DFT results

Formula; System; Theory; Remark; IE_ad [eV]
gaseous Fe(acac)3; name: tris(acetylacetonato)iron; PBE0-D3(BJ)//ωB97X-D3(BJ); "not checked against measurements; a ground state's spin is unsure"; 7.46